Formula  Space group  System  Functional  Remark  Result
wurtzite beryllium oxide  -  H_{i} defect  r2SCAN with HSE06 band edges  -  most positive thermodynamically stable charge state 1 e; minimum stable charge q_min -1 e
fluorinated β-Ga2O3(010) (rearranged, terminal + bridging F) with 2.9 HF/nm² adsorbed  -  removal of one surface atom as H2O(g), surface unit cell of 1.37 nm²  RPBE//r2SCAN+rVV10  not checked against measurements; a rebuilt layer, which a real surface needn't reach; an upper bound  energy of removal at the most favourable site found, using surface ligands where any are needed 0.89 eV
interfacial H at coincident Cu(111)/3C-SiC(-1-1-1) (C-terminated)  -  area per solute 0.72 nm², supercell with 13:9 surface cells, rotation angle 13.9°, in-plane strains in SiC of -1.4% and -1.4%  r2SCAN  this method missed its lab check; an idealized interface, with no sites tried inside the SiC  Rice-Wang embrittlement energy per solute atom, signed negative for embrittlers and positive for cohesion enhancers, solute ending up on the Cu fracture surface -0.27 eV; change in ideal work of separation per area, solute remaining on the Cu surface -0.06 J m-2
Mo native oxide, modeled as a-MoO3 with 4.1 OH/nm²  -  reaction O-H* + HfCl4 → O-HfCl3* + HCl at a full inhibitor layer of (dimethylamino)trimethylsilane (bound by SiMe3(NMe2) + H* → SiC3H9* + C2H7N; 2.7 per nm²), 1.46 nm² surface unit cell  rev-vdW-DF2//r2SCAN+rVV10  not checked against measurements; a surface atom is drawn up, over an unknown barrier; from a constrained structure, not a true saddle; one patch of a glass that a learned potential made; the products lie above the transition state  E_TS − E(separated reactants) -0.26 eV; change in transition-state energy on inhibition, inhibited minus uninhibited, most favourable site on each surface 0.23 eV
amorphous-phase InGaZnO4  -  O atom (bonded to 2 In, 1 Ga and 1 Zn; 3.19 Å from the defect) at an O vacancy (charge 0; the missing O was bonded to 2 Ga and 1 Zn; nearest metals Ga at 1.3 Å, Zn at 1.9 Å, Ga at 2.5 Å, Ga at 3.1 Å and Zn at 3.4 Å)  LAK on r2SCAN geometries  such values missed their lab check; a learned potential made the glass  ¹⁷O quadrupolar coupling constant C_Q 1.95 MHz
H2S/zb-ZnS(110) (one molecule per top-layer Zn, 1/3 dissociated into SH and H)  -  band of the S-H stretch of SH2 bonded to Zn (the 6th highest in wavenumber of 6 such; one mode per cell), 1.2 nm² supercell  rev-vdW-DF2  not checked against measurements  infrared band strength per cell for out-of-plane polarisation 0.1 km/mol
Mo-site Ti in amorphous MoN  -  unweighted average over sites  PBEsol on r2SCAN geometries  not checked against measurements; a learned potential made the glass; only 2 sites gave a value; sites were chosen for an easy hop of the host's atom  binding energy with an adjacent molybdenum vacancy, positive when binding is favorable 0.11 eV; activation energy offset from molybdenum self-diffusion by vacancy hopping (migration energy difference minus vacancy binding energy) -0.52 eV
*AlCl2I → *AlCl2 + *I on the Al/Sc-terminated Al3Sc(111) facet  -  -  rev-vdW-DF2  -  TS Al···I distance (bond cleavage) 3.48 Å; modulus of the imaginary harmonic frequency of the transition structure on a rigid slab 61 cm⁻¹; net adsorbate charge at the transition state from Bader analysis -1.21 e; ΔZPE‡ (forward) -0.01 eV
gaseous IrH2F⁻  -  doublet, anion of: fluorodihydridoiridium  ωB97X-D3(BJ)  -  iridium–hydrogen distance (centre to ligand) 1.568 Å; iridium–fluorine distance 2.017 Å; smallest ∠(F–Ir–H) 144 deg; maximum F-Ir-H angle 145 deg; angle subtended at Ir by two H atoms 67 deg
NiO(CH2CHCH2) adsorbed on the Ni(111) surface  -  -  optB88-vdW//rev-vdW-DF2  the same calculation in rev-vdW-DF2 missed its lab check  reaction energy to form it from solid nickel and gaseous CH4, H2O and H2 2.75 eV
gas-phase dissociation InH3(py)⁺ (in loosely held pieces) → InH3 + pyridine⁺  -  py: pyridine  ωB97M-V//ωB97X-D3(BJ)  not checked against measurements  dissociation energy at 0 K 2.49 eV
amorphous SiO2 with 4.1 OH/nm²  -  reaction O-H* + MoOF4 → O-MoF4(OH)*, in-plane cell area 1.45 nm², pressure of the gas 10 Pa  transition-state theory on optB88-vdW//r2SCAN+rVV10  r2SCAN+rVV10 missed its lab check on sticking probabilities; one patch of a glass that a learned potential made; the product can fall back, so it assumes a further step that takes 1 s; the slab has a lower form; with estimated vibrations  common logarithm of the net per-site reaction rate in s⁻¹ at 150 °C, competition from other reactions ignored -9.0; common logarithm of the net per-site reaction rate in s⁻¹ at 250 °C, competition from other reactions ignored -9.9; common logarithm of the net per-site reaction rate in s⁻¹ at 350 °C, competition from other reactions ignored -10.6; common logarithm of the net per-site reaction rate in s⁻¹ at 450 °C, competition from other reactions ignored -11.1
pristine monoclinic ZrO2(-111)  -  reaction Zr(Me2amd)2* + H(Me2amd)(g) → Zr(Me2amd)3* + H* (on O) (Me2amd = N,N'-dimethylacetamidinate) at a top Zr atom (originally bonded to 6 O), surface unit cell of 1.33 nm²  r2SCAN+rVV10  not checked against measurements; a state may be metastable; crowded by its periodic images; the last uptake includes an O atom's return to its site  reaction energy of ligand uptake -0.63 eV
the reaction Mo(NH)F* → MoF* + NH* on Mo/N-terminated β-Mo2N(001)  -  -  rev-vdW-DF2  this method puts whole depositions too far uphill  Δ_rE for separately adsorbed species 0.44 eV
hexagonal tantalum nitride  P-6m2  Ag_{Ta} defect, chemical-potential range limited by precipitation of the pure elements or by vacancies forming spontaneously, without other compounds as competing phases  optB86b-vdW on r2SCAN geometries  not checked against measurements  heat of solution of bulk silver at the Ta-rich limit 5.08 eV; heat of solution of bulk silver at the N-rich limit 2.41 eV
rhombohedral lanthanum aluminate  R-3c  N_{O} defect, energetically preferred configuration in each charge state  HSE06  rough, as the host's stress is far from linear; not checked against measurements  minimum eigenvalue of the elastic dipole tensor P(q = +3), electron chemical potential at the VBM (positive for a defect that expands the host) 11.0 eV; second-largest principal value of the elastic dipole tensor P_ij at q = +3 with the Fermi level at the valence band edge (positive sign for expansion) 11.1 eV; maximum eigenvalue of the elastic dipole tensor P_ij for q = +3 and E_F = E_VBM (positive = expansive) 29.3 eV